{"compound": "indium gallium aluminum phosphide InGa5Al2P8", "space_group": "No. 6", "system": "neutral gallium vacancy (V_Ga) (site 3 of 5), relative to the pure elements, supercell of 32 atoms", "method": "TM", "remark": "doubtful: it includes the strain energy of another functional's geometry", "formation energy E_f [eV]": 4.19}